DFT results

r2SCAN+U predicts that V9O17 (space group P-1) has an average V Bader charge of 2.16 e and an average O Bader charge of -1.14 e.
DFT-r2SCAN gives Rh5GaB2 (space group Immm) an average Rh Bader charge of -0.18 e, an average Ga Bader charge of 0.52 e and an average B Bader charge of 0.20 e.
DFT-r2SCAN gives Ca2Pt7InP3 (space group I-4m2) an average Ca Bader charge of 1.45 e, an average Pt Bader charge of -0.53 e, an average In Bader charge of 1.10 e and an average P Bader charge of -0.09 e.
r2SCAN+U gives BaYFe2O5 (space group P4/mmm) an average Ba Bader charge of 1.56 e, an average Y Bader charge of 2.23 e, an average Fe Bader charge of 1.59 e and an average O Bader charge of -1.39 e.
DFT-r2SCAN predicts that AuSe (space group C2/c) has an average Au Bader charge of 0.11 e and an average Se Bader charge of -0.11 e.
r2SCAN+rVV10 gives BaSrCaBr6 (space group P-31c) an average Ba Bader charge of 1.60 e, an average Sr Bader charge of 1.59 e, an average Ca Bader charge of 1.57 e and an average Br Bader charge of -0.79 e.
DFT-r2SCAN predicts that Hf3NbC4 (space group R-3m) has an average Hf Bader charge of 2.06 e, an average Nb Bader charge of 1.88 e and an average C Bader charge of -2.01 e.
r2SCAN+rVV10 predicts that SiS2 (space group P21/c) has an average Si Bader charge of 2.69 e and an average S Bader charge of -1.34 e.
DFT-r2SCAN gives Ba2PdSn2 (space group C2/m) an average Ba Bader charge of 1.20 e, an average Pd Bader charge of -0.95 e and an average Sn Bader charge of -0.73 e.
r2SCAN+rVV10 gives RbK2UTe4 (space group P2/m) an average Rb Bader charge of 0.75 e, an average K Bader charge of 0.80 e, an average U Bader charge of 1.79 e and an average Te Bader charge of -1.04 e.
DFT-r2SCAN predicts that Sr5Pt2 (space group C2/c) has an average Sr Bader charge of 1.04 e and an average Pt Bader charge of -2.61 e.
r2SCAN+rVV10 predicts that Y3Sb2S (space group Immm) has an average Y Bader charge of 1.74 e, an average Sb Bader charge of -1.81 e and an average S Bader charge of -1.60 e.
DFT-r2SCAN gives YAgIn (space group Pnma) an average Y Bader charge of 1.66 e, an average Ag Bader charge of -1.05 e and an average In Bader charge of -0.61 e.
DFT-r2SCAN gives Ca5Cu2Ag (space group I4/mcm) an average Ca Bader charge of 1.23 e, an average Cu Bader charge of -1.76 e and an average Ag Bader charge of -2.60 e.
DFT-r2SCAN predicts that YIrSi2 (space group Immm) has an average Y Bader charge of 1.74 e, an average Ir Bader charge of -2.18 e and an average Si Bader charge of 0.22 e.
DFT-r2SCAN predicts that Y2Ni4IrAs3 (space group P-4m2) has an average Y Bader charge of 1.77 e, an average Ni Bader charge of -0.19 e, an average Ir Bader charge of -0.86 e and an average As Bader charge of -0.64 e.